Computed values

Compound	Space group	Theory	Mean Bader basin volume V_Bader of Ba [Å^3]	Mean Bader basin volume V_Bader of Cd [Å^3]	Mean Bader basin volume V_Bader of S [Å^3]
BaCdS2	No. 62	r2SCAN+rVV10	26.3	19.2	29.8